compound  space group  system  functional  electronic density of states near the Fermi level (within about 0.4 eV) [states/eV per atom]
monoclinic SnGe8C  #8  point defect In(Ge) (site 4 of 8), 1 out of 24  HSE06  0.098
hexagonal Hf4C2AsTe  #187  point defect B(C), 1 out of 8  r2SCAN  0.342